oxygen vacancy after NH addition in the near-interface region of an all-amorphous SiO2-on-InGaZnO4 stack (model #2), 1.3 Å into the amorphous InGaZnO4 from interface 2 by HISS (remark: one site in one model; the passivant doesn't stay bonded at the defect; includes a wider rearrangement of the stack; an unsure charge correction; the same calculation in HSE06 missed its lab check) => transition level above valence band of amorphous InGaZnO4 (+4/+3) 1.67 eV
interstitial O atom in the vicinity of the a-Al2O3/a-InGaZnO4 interface, 0.8 Å into the amorphous InGaZnO4 from interface 1, bonded to 1 O at charge +2, bonded to 1 Al + 1 Ga + 1 Zn at charge -2 by TASK (remark: one site in one model; a metastable level in HSE06; the glass itself may hold the carrier; the same calculation in HSE06 missed its lab check) => transition level above valence band of amorphous InGaZnO4 (+1/0) 0.90 eV